Calculations on TaNb<sub>2</sub>V<sub>2</sub>N<sub>5</sub> (R3m, no. 160) (at 4 GPa) with DFT-PBEsol yield a density of states within about 0.2 eV of the Fermi level of 0.630 states/eV per atom.